First-principles data

zinc-blende GaAs, Cr dopant on a Ga site (CrGa), neutral, 3 unpaired electrons, 1e20 defects/cm³
functional: HSE06 (partly with r2SCAN force constants) + T-matrix and Boltzmann transport
remark: the same calculation in r2SCAN missed its lab check; leaves out scattering by the defect's spin or reorientation; rough, as its electronic state depends on the k-points; rough, as an atom is too loosely held to be harmonic
phonon thermal conductivity at 300 K with the defect's mass mismatch but unchanged force constants: 44.7 W/m·K
lattice thermal conductivity at 300 K with defect scattering from force-constant changes only: 16.6 W/m·K

α-Ge, complex of a Sn substitutional and an interstitial Li atom ($\mathrm{Sn_{Ge}}$–$\mathrm{Li_{i}}$), at the measured lattice, charge +1, C2v symmetry, local vibrational mode: the 2nd highest of 3
functional: DFT-r2SCAN
mode frequency (harmonic): 375 cm-1
harmonic mode frequency ω (64-site supercell, Brillouin zone sampled at one point): 377 cm-1
vibrational frequency in the harmonic approximation with lithium-6 rather than lithium-7 in the defect centre: 400 cm-1

aqueous species Zr(C$_{3}$H$_{3}$O$_{4}$)(OH)(H$_{2}$O)$_{4}$²⁺, pentagonal bipyramidal, singlet, ligand bound by 2 carboxyl O, protonated at carboxyl O; ligand, in any protonation state: malonate
functional: ωB97M-V/SMD//B3LYP-D4 with no outer waters
smallest Wiberg bond index for carboxy O atoms bound to Zr: 0.39
highest Zr–O(carboxyl) Wiberg bond order: 0.59
zirconium–hydroxo Wiberg bond order (WBO): 1.15
minimum zirconium–water Wiberg bond index: 0.34
highest WBI among the Zr–H2O bonds: 0.38

zinc-blende CdTe (space group F$\bar{4}$3m), complex of a F dopant on a Te site and a Cd vacancy (FTe–VCd), charge +1, atom: Cd with 1 F at 2.20 Å and 3 Te at 2.80 to 2.92 Å, 2.2 Å from the defect
functional: PBEsol ΔSCF on r2SCAN geometries
remark: such values missed their lab check, which had only other elements
Cd 3d core-level shift relative to the perfect crystal: 0.21 eV

amorphous oxide with a metal composition of In:Ga:Zn = 4:1:1, Zn atom (bonded to 4 O; 3.11 Å from the defect) at an O vacancy (charge 0; the missing O was bonded to 2 In and 1 Ga; nearest metals In at 1.3 Å, In at 1.9 Å, Ga at 2.6 Å, Zn at 3.1 Å and In at 3.9 Å)
functional: DFT-r2SCAN
remark: such values missed their lab check; a learned potential made the glass
⁶⁷Zn quadrupole coupling constant (C_Q): -28.5 MHz
quadrupole asymmetry parameter η: 0.41

F-Si(100) surface (2×1, 1 F on each dimer atom), etch step F2(g) → F (on a further Si) + F (on the site's neighbour Si), with the surface's P-Si and Si-Si parted (the first reaction of F2 near the Si-Si back bond of (*Si)2(*SiF)SiF; doped with P; P in place of a subsurface Si, two bonds from the site), 1.18 nm² cell
functional: HSE06-D3(BJ)//r2SCAN+rVV10
remark: a state is metallic, and so sensitive to the k-mesh; its electronic state is in doubt; its k-points omit Γ, so the gap may be too wide
calculated thin-slab energy gap before the reaction step, taking surface states into account: 0.00 eV

isolated Ru adatom on Cu(111) with 25% Sb in the top layer
functional: transition-state theory on r2SCAN+rVV10
remark: not checked against measurements; the adatom is metastable, as it's lower once it enters or rearranges the surface; the added element's arrangement is assumed; the prefactor is assumed, and may be tenfold off
adatom-surface atom exchange rate per path at 25 °C: 0.018 s⁻¹

gaseous IrH(CO)3, name: tricarbonylhydridoiridium
functional: G0W0@ωB97X-D3(BJ)//ωB97X-D3(BJ)
remark: not checked against measurements
BE of occupied level 1 (levels counted from the highest, degeneracies grouped): 8.4 eV
BE of occupied level 2 (levels counted from the highest, degeneracies grouped): 9.3 eV
BE of occupied level 3 (levels counted from the highest, degeneracies grouped): 9.8 eV
BE of occupied level 4 (levels counted from the highest, degeneracies grouped): 10.6 eV
BE of occupied level 5 (levels counted from the highest, degeneracies grouped): 11.2 eV
BE of occupied level 6 (levels counted from the highest, degeneracies grouped): 15.1 eV

rutile TiO$_{2}$, interstitial Mo atom ($\mathrm{Mo_{i}}$), with the pure elements as reservoirs
functional: DFT-HSE06
remark: a lower state may be missing; an unsure finite-size correction; a hybrid suits this metal reservoir poorly; not checked against measurements
E$_{form}$ (E$_{F}$ at midgap): -3.90 eV
equilibrium charge state for a mid-gap Fermi level: 6 e
formation energy (charge +6, Fermi level at VBM): -14.16 eV

Ni$_{3}$Si (space group Pm$\bar{3}$m), Fe dopant on a Si site (FeSi)
functional: DFT-r2SCAN
remark: not checked against measurements
dissolution energy of Fe with elemental bulk Fe and Si as reference states: 1.64 eV

amorphous GaZnO_x (Ga/Zn = 2/1), Ga atom (neighbours O at 1.83, 1.85 and 1.95 Å; H at 1.52 Å; nearest metal Ga at 2.72 Å; 1.52 Å from the defect) at an O vacancy holding two H (charge 0; as two H on metals; the missing O was bonded to 3 Ga; nearest metals Ga at 1.8 Å, Ga at 2.1 Å, Ga at 2.2 Å, Zn at 3.4 Å and Ga at 3.5 Å)
functional: LAK ΔSCF on r2SCAN geometries
remark: not checked against measurements; a learned potential made the glass
Ga 2p core-level binding energy shift relative to the Ga average in the defect-free film: -0.44 eV

FSG dielectric (SiOF) with [F] = 7 at.% (Si$_{36}$F$_{8}$O$_{68}$), reaction Si-O + HBr → Si-Br + H-O of one molecule with one Si-O bond, at one 1.62 Å bond picked as typical, with the attacked Si bonded to 4 O, and the leaving O to 2 Si at an angle of 142° to the bond
functional: rev-vdW-DF2 on r2SCAN+rVV10 geometries
remark: the same calculation in r2SCAN+rVV10 missed its lab check on reaction energies; the glass is a bond-switching model
energy of reaction from the separated gas molecule and glass, negative when energetically favored: 1.18 eV